rev-vdW-DF2 predicts that EtCpH* → EtCp* + H* on the Ir(211) surface (EtCpH: 1-ethylcyclopentadiene) has a transition-state C–H bond length for the bond being broken of 1.46 Å, a transition-state imaginary-mode wavenumber with immobile slab atoms, sign dropped of 679 cm⁻¹, a q_Bader(ads) at the TS of -0.07 e and a ΔZPE‡ (forward) of -0.13 eV.

rev-vdW-DF2 predicts that the reaction cyclo[C(CH2CH3)CH2CH2CH2CH2CH2]* → cyclo[C(CH2CH3)CH2CH2CH2CH2CH]* + H* on Ru(10-15) has a transition-state C–H bond length for the bond being broken of 1.41 Å, a transition-state imaginary-mode wavenumber with immobile slab atoms, sign dropped of 603 cm⁻¹, a q_Bader(ads) at the TS of -0.13 e and a ΔZPE‡ (forward) of -0.08 eV.